| formula | symmetry | system | theory | remark | result |
|---|---|---|---|---|---|
| Fe$_{5}$Ir$_{4}$ | I4/mmm, No. 139 | - | r²SCAN | not the ground state | average DOS within approximately ±0.4 eV of the Fermi level 0.916 states/eV per atom; spin polarization near the Fermi level -6.23 %; isotropic shear modulus μ (Hill approximation) 90.83 GPa; E$_{VRH}$ 240.4 GPa; elastic stiffness constant C$_{11}$ 348.6 GPa; elastic stiffness constant C$_{12}$ 131.7 GPa |
| CaCu6O8 | Fm-3m | N substituting for O, 1 in 32 | HSE | - | average DOS within approximately ±0.4 eV of the Fermi level 0.329 states/eV per atom |
| Hf$_{3}$Rh$_{2}$NiInAl$_{2}$ | Cm, No. 8 | neutral Al on the Rh site ($\mathrm{Al_{Rh}}$), simulation box of 27 atoms | HSE | - | average DOS within approximately ±0.4 eV of the Fermi level 0.277 states/eV per atom |
| LaY$_{4}$Al$_{5}$ | P4/mmm, No. 123 | neutral Y vacancy defect ($\mathrm{Vac_{Y}}$) (site 1 of 2), simulation box of 40 atoms | r2SCAN+SOC | - | average DOS within approximately ±0.4 eV of the Fermi level 0.524 states/eV per atom |